{"formula": "In4NP2As", "sg": "I-42m", "xc": "HISS", "remark": "doubtful: it includes the strain energy of another functional's geometry", "energy difference ΔE with respect to the Pmm2 arrangement having 29% dissimilar-atom pairs [meV/atom]": -25.53}